First-principles data

GaAl3N3As (P3m1), -2.4% biaxial strain in the (0001) plane by LAK → density of states within about 0.2 eV of the Fermi level 0.173 states/eV per atom
AlMoTi2 (P4/mmm, no. 123) by DFT-PBEsol → density of states within about 0.2 eV of the Fermi level 0.658 states/eV per atom, mean Fermi velocity 3.577 10⁵ m/s, shear modulus (Hill average) 63.86 GPa, Young's modulus (Hill average) 167.2 GPa, elastic constant C11 245.0 GPa, elastic constant C12 109.3 GPa